Calculated properties

Ca3Cu3(AsO4)4 [P2_1/c, monoclinic] was studied in r2SCAN+U, where its molecular-field ordering temperature equals 39 K, its paramagnetic Curie temperature θp equals -35 K and its width of the magnon spectrum equals 15 meV.